Calculated properties

| Compound | Symmetry | Functional | Remark | Maximum zone-center phonon frequency (no LO-TO splitting) [1/cm] |
|---|---|---|---|---|
| TiSe2 | P63mc | LDA | without LO-TO splitting | 324 |